First-principles data

r2SCAN run on RbMnRu2O8 [P-1, No. 2] finished: nearest neighbours (Ru–O) = 1.72 Å, nearest neighbours (Mn–O) = 1.88 Å, nearest neighbours (Rb–O) = 2.92 Å
r²SCAN+rVV10 run on HfP2O6Cl2 [P-3m1, No. 164] finished: nearest neighbours (P–O) = 1.52 Å, nearest neighbours (P–Cl) = 2.00 Å, nearest neighbours (Hf–O) = 2.06 Å
r²SCAN+rVV10 run on CdSn2O2IBr [Cm, No. 8] finished: nearest neighbours (Sn–O) = 2.13 Å, nearest neighbours (Cd–O) = 2.28 Å, nearest neighbours (Cd–Br) = 2.76 Å, nearest neighbours (Cd–I) = 2.96 Å
r²SCAN+rVV10 run on ordered K0.5Na0.5GaBr4 [R-3, No. 148] finished: nearest neighbours (Ga–Br) = 2.33 Å, nearest neighbours (Na–Br) = 2.96 Å, nearest neighbours (K–Br) = 3.70 Å